Computed values

Formula & System & Functional & Remark & log10(equilibrium coverage) of the molecularly adsorbed species at 250 °C, as a fraction of sites and with reactions neglected \\
\hline
methyl-functionalized amorphous SiO$_{2}$ (model of SiOCH) with 2.8 Si-CH$_{3}$/nm² and 1.4 OH/nm² & SiHCl3 adsorbed, 1.45 nm² supercell, gas pressure 10 Pa & transition-state theory on ωB97M-V//r2SCAN+rVV10 & not checked against measurements; one patch of a glass that a learned potential made; the slab may have a lower form & -7.5 \\